dielectric-dependent PBE0 gives a GaN channel with an a-Mg0.8Al0.2O0.67N0.29 dielectric (remark: a learned potential made the glass) a calculated insulator band gap of 3.861 eV.

dielectric-dependent PBE0 gives amorphous Ti0.8La0.2O1.9 on 4H-SiC (remark: a learned potential made the glass) a calculated insulator band gap of 4.832 eV.

dielectric-dependent PBE0 gives a 1L-WS2 channel with an a-LaYO3 dielectric (remark: a learned potential made the glass; this method failed its lab check) a calculated insulator band gap of 5.385 eV.

dielectric-dependent PBE0 predicts that a 4H-SiC channel with an a-Al0.8Sc0.2O1.5 dielectric (remark: a learned potential made the glass) has a calculated insulator band gap of 6.982 eV.

dielectric-dependent PBE0 predicts that a GaAs channel with an a-ZrO2 dielectric (remark: a learned potential made the glass; this method failed its lab check) has a calculated insulator band gap of 5.448 eV.